DFT results

Task: estimate the DFT-r2SCAN result for Ca3Ni2In3 (space group P-62m).
Answer: net magnetization 0.00 μ_B/atom

Q: What does r2SCAN+rVV10 give for Sc9As5O5 (space group P4/n)?
A: The net magnetization is 0.00 μ_B/atom.

Task: estimate the DFT-r2SCAN result for monoclinic BBaNaO3 (space group C2/m).
Answer: net magnetization 0.00 μ_B/atom

Task: estimate the r2SCAN+rVV10 result for cubic AsLa3O (space group Pm-3m).
Answer: net magnetization 0.00 μ_B/atom

Q: What does DFT-r2SCAN give for tetragonal AuBaGa2Ge (space group I4mm)?
A: The net magnetization is 0.00 μ_B/atom.

Q: What does r2SCAN+rVV10 give for ZnAu2SnTe3S (space group Cc)?
A: The net magnetization is 0.00 μ_B/atom.

Q: What does DFT-r2SCAN give for La2Zn7Ga (space group P-4m2)?
A: The net magnetization is 0.00 μ_B/atom.

Task: estimate the r2SCAN+rVV10 result for trigonal SSeZn2 (space group P3m1).
Answer: net magnetization 0.00 μ_B/atom

Task: estimate the DFT-r2SCAN result for tetragonal BeCu3 (space group P4/mmm).
Answer: net magnetization 0.00 μ_B/atom

Q: What does r2SCAN+rVV10 give for hexagonal AuCu6Ge (space group P-6m2)?
A: The net magnetization is 0.00 μ_B/atom.

Task: estimate the DFT-r2SCAN result for hexagonal BCaNi4 (space group P6/mmm).
Answer: net magnetization 0.00 μ_B/atom

Q: What does DFT-r2SCAN give for cubic N8Sc7Zr (space group Fm-3m)?
A: The net magnetization is 0.00 μ_B/atom.